Computed values

r2SCAN+rVV10 gives BaSnSb2 (space group P21/m) a cell volume per atom of 34.3 Å^3/atom.